crystal  system  functional  remark  result
initially clean Mo(100) with 7.6 F atoms added per nm²  recoil ejection of F from the surface, F sitting 0.01 Å below the top atom, 2-fold coordinated to substrate Mo, one run after a 6.058 eV kick straight out along the normal, lateral cell area 0.79 nm², 0 K  r²SCAN molecular dynamics  the fragment may still share charge with the slab where its flight was stopped  surface-normal KE of F (t = 7.08 fs) 5.01 eV; surface-normal KE of F (t = 15.23 fs) 3.46 eV; surface-normal KE of F (t = 23.38 fs) 2.43 eV; surface-normal KE of F (t = 35.24 fs) 1.56 eV
initially clean Al(100) with 25.1 F atoms added per nm²  recoil ejection of F from the surface, outermost surface F, 2-fold coordinated to Al, one run after a 9.64 eV kick straight out along the normal, lateral cell area 1.27 nm², 0 K  r²SCAN molecular dynamics  the fragment may still share charge with the slab where its flight was stopped  surface-normal KE of F (t = 5.58 fs) 8.21 eV; surface-normal KE of F (t = 11.89 fs) 5.98 eV; surface-normal KE of F (t = 18.01 fs) 4.46 eV; surface-normal KE of F (t = 26.65 fs) 3.15 eV; surface-normal KE of F (t = 36.89 fs) 2.34 eV